Formula, Space group, Functional, Result
RuFe₅Ti₃SiGe₂, "Cm, monoclinic", r²SCAN, hole effective mass m_h* harmonically averaged over directions 0.369 m_0; Hill-averaged shear modulus G_H 148.6 GPa; Young's modulus (Voigt–Reuss–Hill average) 369.2 GPa; mixing energy relative to Ti₃Fe₅RuSi₃ and Ti₃Fe₅RuGe₃ in the Imm2 structure 1.597 meV/atom; ν_H 0.243; isotropic aggregate V_P 7.371 km/s
SnPbZn₂Rb₄, "Amm2, orthorhombic", LDA, hole effective mass m_h* harmonically averaged over directions 0.912 m_0
LiYPo2, R-3m, TASK, hole effective mass m_h* harmonically averaged over directions 0.346 m_0
Ga₂Al₃N₃As₂, "C2, monoclinic", r²SCAN, hole effective mass m_h* harmonically averaged over directions 2.048 m_0; mixing energy relative to Ga₅N₃As₂ and Al₅N₃As₂ in the C2 structure 35.80 meV/atom
Cs3KAu2P2, Pm, HSE06, hole effective mass m_h* harmonically averaged over directions 1.195 m_0
PbSi₂Ge₂O₉, "Ama2, orthorhombic", r²SCAN, hole effective mass m_h* harmonically averaged over directions 3.046 m_0
MgAs2, Pna21, r²SCAN, hole effective mass m_h* harmonically averaged over directions 0.873 m_0; Hill-averaged shear modulus G_H 19.78 GPa; Young's modulus (Voigt–Reuss–Hill average) 52.22 GPa; ν_H 0.320; isotropic aggregate V_P 4.560 km/s; transverse sound velocity v_t of the polycrystalline aggregate 2.347 km/s
Au2N4TeSe, P1, OFR2, hole effective mass m_h* harmonically averaged over directions 1.699 m_0